At the r²SCAN level, Cu2 O3 Sr1 [Cmmm] (at T = 300 K) shows a median speed (heat carriers along the worst direction) of 2.0 km/s and a median lifetime (heat carriers along the worst direction) of 6.9 ps. At the r²SCAN level, Ag1 Bi1 O6 Sr2 [P2₁/c] shows a rms displacement along one axis at 298 K (Ag) of 0.076 Å, a rms displacement along one axis at 298 K (Sr) of 0.096 Å, a rms displacement along one axis at 298 K (Bi) of 0.073 Å and a rms displacement along one axis at 298 K (O) of 0.102 Å. According to r²SCAN, BeP2 [C2/c] has a rms displacement along one axis at 0 K (Be) of 0.064 Å and a rms displacement along one axis at 0 K (P) of 0.046 Å. According to r²SCAN, CuScSnS4 [Imma] has a mean phonon frequency (Cu) of 113 cm-1, a mean phonon frequency (Sc) of 204 cm-1, a mean phonon frequency (Sn) of 130 cm-1 and a mean phonon frequency (S) of 249 cm-1.